Simulation summary

When BaSrTe2 in No. 166 (uniaxial strain ∥ [11-20]: +3%) is calculated with GGA-PBEsol, the strain energy per atom is 4.186 meV per atom and the uniaxial tensile stress (negative in compression) is 1.159 GPa.
We ran PET-OMat-S (machine-learned potential) on WP2 in C2/m (+1.5% biaxial strain in the (100) plane) and found that its strain energy per atom is 6.950 meV per atom and its average in-plane normal stress (+ tensile, − compressive) is 4.887 GPa.
We ran r2SCAN+D3(BJ) on CuAu-ordered CuAlSe2 (uniaxial strain ∥ [110]: +1.6%) and found that its strain energy per atom is 0.622 meV per atom and its uniaxial tensile stress (negative in compression) is 0.591 GPa.
We ran DFT-LDA on PNO in Cc (+3% biaxial strain in the (001) plane) and found that its strain energy per atom is 4.501 meV per atom and its average in-plane normal stress (+ tensile, − compressive) is 2.023 GPa.
When Li10N3Br in No. 187 ((0001) plane strained biaxially by -1%) is calculated with r²SCAN, the strain energy per atom is 1.576 meV per atom and the average in-plane normal stress (+ tensile, − compressive) is -1.348 GPa.
We ran rigid-ion Morse (force field) on MgZnO2 in No. 65 ((001) plane strained biaxially by +1.5%) and found that its strain energy per atom is 1.759 meV per atom and its average in-plane normal stress (+ tensile, − compressive) is 1.595 GPa.
We ran SCAN+rVV10 on InGaAl2N4 in No. 160 ((0001) plane strained biaxially by -1.2%) and found that its strain energy per atom is 4.657 meV per atom and its average in-plane normal stress (+ tensile, − compressive) is -5.069 GPa.
We ran MACE-MPA-0 (machine-learned potential) on MnFe2Si in No. 225 (applied [110]–[001] shear of +3.6%) and found that its strain energy per atom is 6.625 meV per atom and its shear stress component is 5.440 GPa.